With HSE06 on r2SCAN geometries, we obtain for an O atom (bonded to 1 In, 1 Ga and 1 Zn; to 2 In, 1 Ga and 1 Zn without the defect; 2.59 Å from the defect) at interstitial H (charge -1; as a hydroxyl; nearest metals Zn at 2.4 Å, Ga at 2.4 Å, Zn at 2.5 Å, In at 2.7 Å and In at 2.8 Å) in amorphous form of InGaZnO4 (remark: such values missed their lab check; a learned potential made the glass; metals trap two of the electrons, and in HSE06 such forms are almost never as stable as charge +1) a ¹⁷O QCC (C_Q) of 5.12 MHz.